DFT results

With DFT-LDA, we obtain for the (100) surface of CaCu9Cd2 [P4/mbm] (12.4 Å film) (remark: doubtful: it includes the strain energy of another functional's geometry) a surface energy of 1.92 J/m2.
With HSEsol, we obtain for a (11-20)-oriented surface of InBiSe2 [R3m] (6.3 Å slab) an ionization energy of 4.86 eV.
Calculations on a Si substitutional on As in Ba4AsSe2Cl [P2/m] (1-in-4 replacement) with hybrid DFT (HSE06) yield a calculated widest gap near the Fermi level of 0.678 eV, a calculated gap between filled and empty levels of 0.678 eV, a net spin moment of the cell of 1 μB and a largest spin moment on one atom of 0.545 μB.
Calculations on a (001)-oriented surface of Ca4FeO5 [I4/m] (9.4 Å slab) with r2SCAN+rVV10 (remark: doubtful: the run may have ended in a false, metastable or unconverged electronic or spin state) yield an electron affinity of 1.50 eV.
With hybrid DFT (HSE06), we obtain for the (010) surface of Pb5SSe3Te [Cm] (8.7 Å film) an electron affinity of 3.29 eV.
With WC, we obtain for perovskite sodium iron trifluoride (remark: doubtful: it includes the strain energy of another functional's geometry) an energy of formation of -2.35 eV/atom.
With DFT (r2SCAN), we obtain for a neutral Mo-on-Ta antisite (site 2 of 2) in a sheet of Ta2Mo3S10 (30-atom cell) a height between the outermost atoms of 3.110 Å, a mean outward shift of the defect site's first shell of neighbours of -0.035 Å and a largest shift of a host atom of 0.044 Å.
Calculations on a Zr substitutional on Ba in B1 barium oxide (1-in-16 replacement) with DFT-LDA yield a substitution energy of -0.37 eV.
With DFT (r2SCAN), we obtain for CsHgTlCl6 [P312] a mean electron mass of 1.04 m_e.
With DFT (PBEsol), we obtain for Mg2GeO4 (magnesium orthogermanate) [Pbam] a mean electron mass of 0.32 m_e.
Calculations on a Mn substitutional on Ti in L21 TiCu2Al (1-in-8 replacement) with hybrid DFT (HSE06) yield a density of states within about 0.4 eV of the Fermi level of 0.261 states/eV per atom, a spin polarisation near the Fermi level of 4.71 %, a net spin moment of the cell of 4.766 μB and a largest spin moment on one atom of 4.233 μB.
Calculations on a (100)-oriented surface of Rb2BaSn2Se4 [C2/m] (8.1 Å slab) with TASK yield an ionization energy of 4.91 eV.
Calculations on neutral antisite Nb on the Sb sublattice in GeNb2SiSb2 [P-4m2] (supercell size: 24 atoms) with hybrid DFT (HSE06) yield a density of states within about 0.4 eV of the Fermi level of 0.231 states/eV per atom.
With DFT (r2SCAN), we obtain for Li3RhH4 [Cmcm] a lattice constant a of 3.748 Å, a lattice constant b of 8.893 Å and a lattice constant c of 8.787 Å.
With DFT (r2SCAN), we obtain for neutral antisite Pd on the Nb sublattice in Nb2Pd9Bi [P4/mmm] (supercell size: 24 atoms) a density of states within about 0.4 eV of the Fermi level of 0.496 states/eV per atom.
With DFT (r2SCAN), we obtain for neutral antisite Re on the Ta sublattice (site 2 of 2) in Ta3ReSe8 [Imm2] (24-atom cell, chemical potentials of the pure elements) (remark: doubtful: it includes the strain energy of another functional's geometry) a defect formation energy of 0.79 eV.